Simulation summary

crystal, space group, method, ΔHf [eV/atom]
MgSn5N4, P3m1, r²SCAN+rVV10, -0.17
Al1 Ba1 O4 Rh1, #148, r2SCAN meta-GGA, -2.34
CrRuTe3, P2/m, r²SCAN+rVV10, -0.34
C1 Eu1 Ni3 Sm4, #11, r2SCAN meta-GGA, -0.22
LaHfSbO5, P4/mmm, r²SCAN+rVV10, -3.04
Sb1 Th1, #221, r2SCAN meta-GGA, -0.93
Al4 Ge3 Se4 Si1, #6, r²SCAN+rVV10, -0.57
Eu2 Se5 Y2, #12, r2SCAN meta-GGA, -2.23